First-principles data

1. tetragonal HfZrPt₁₂In₂ [No. 139]: DFT (PBEsol) enthalpy of formation -0.77 eV atom⁻¹
2. rhombohedral CdP₂ (cadmium diphosphide) [No. 160]: rev-vdW-DF2 enthalpy of formation 0.08 eV atom⁻¹